Q: What does DFT-r2SCAN give for Ti2Rh2Ni2GaAl (space group P-4m2)?
A: The lattice constant a is 4.189 Å and the lattice constant c is 6.093 Å.

Q: What does DFT-r2SCAN give for MgYCu4 (space group F-43m)?
A: The lattice constant a is 7.172 Å, the density is 6.615 g/cm³, the mean distance to the nearest neighbour is 2.663 Å and the mean distance from Cu to its 6 nearest neighbours is 2.536 Å.